As1 O3 Y1 in C2/c by r2SCAN+rVV10 => E_form -2.7 eV atom⁻¹
Ru4Te7Se in R3, wavelength: 670, thickness: 2500, diameter: 30, bias: 5, gap: HSE06, bands: semilocal, shift: 0.13 by HSE06, with r2SCAN's spin-orbit correction and a shift set by hand (remark: with an input set by hand) => calculated bandgap of the photodiode absorber 0.97 eV
Cu-Ag-Be-Al compound Cu5AgBe3Al in P4mm by r2SCAN => E_form -0.1 eV atom⁻¹
spinel Ni2GeO4(210) slab by r2SCAN+U => E_surf 1.8 J m⁻²